Computed values

Al(CH₃)₂Cl* → Al(CH₃)₂* + Cl* on the Al-terminated NiAl(100) surface by rev-vdW-DF2 (remark: it probably has a faster way to split) => length of the breaking Al-Cl bond in the transition state 3.12 angstrom, magnitude of the TS imaginary frequency with the slab atoms held fixed 94 1/cm, net Bader charge on the adsorbate in the activated complex -1.43 e, ZPE difference between transition state and initial state -0.01 eV
reaction Al(Me-amd)Cl* → Al(Me-amd)* + Cl* on Al/Cu-terminated θ-CuAl2(101), Me-amd: N,N'-dimethylacetamidinate by rev-vdW-DF2 => length of the breaking Al-Cl bond in the transition state 3.09 angstrom, magnitude of the TS imaginary frequency with the slab atoms held fixed 59 1/cm, net Bader charge on the adsorbate in the activated complex 0.16 e, ZPE difference between transition state and initial state -0.02 eV